DFT results

GGA-PBEsol predicts that KC2O2 (C2/m) has a static dielectric constant κ of 5.1.

BEEF-vdW gives the tantalum arsenide Ta3As (Pm-3n) (remark: doubtful) a softest optical mode frequency at q = 0 (negative if unstable) of 82.37 cm^-1.

HSE06 predicts that the strontium palladium antimonide SrPdSb (P-6m2) (ε_[1-100] = +1%, uniaxial) has a theoretical Eg of 0.00 eV.

SevenNet-0 (machine-learned potential) gives ordered CaIn0.5Ga0.5As (P4mm) (pressurized to 3 GPa) (remark: without LO-TO splitting) an ω_max(Γ) of 218 cm^-1.

PET-OMat-S (machine-learned potential) gives the mercury zinc cadmium selenide Hg2Zn3CdSe6 (P1) a bulk modulus K of 48 GPa.

OFR2 predicts that AgAl2Se3I (Cm) has a volume of 26.8 A^3/atom.

GGA-PBEsol gives InB3Sb2As2 (Amm2) (-1.5% equibiaxial strain in (001)) a volume of 18.6 A^3/atom.

HSE06 predicts that Rb2PdSSe (Imm2) has a theoretical Eg of 2.07 eV.

PET-OMat-S (machine-learned potential) gives intermetallic YTi2Mn3 (P4/mmm) a G_VRH of 39.01 GPa, a polycrystalline Young's modulus (Hill) of 100.1 GPa, a second-order elastic constant C11 of 142.9 GPa, a second-order elastic constant C12 of 45.38 GPa, a second-order elastic constant C13 of 51.57 GPa and a second-order elastic constant C33 of 112.9 GPa.

r²SCAN+D3(BJ)-ATM predicts that ordered Cs1.5Na1.5H2F (Amm2) has an electron effective mass m* of 1.06 m_e.

GLLB-SC gives B2PSb (P-4m2) a theoretical Eg of 0.89 eV.

Stillinger-Weber (force field) gives ordered Cd0.25Zn0.75S0.75Se0.25 (R3m) a G_VRH of 36.05 GPa, a polycrystalline Young's modulus (Hill) of 93.89 GPa, a second-order elastic constant C11 of 127.8 GPa, a second-order elastic constant C12 of 53.21 GPa, a second-order elastic constant C13 of 52.79 GPa and a second-order elastic constant C33 of 139.9 GPa.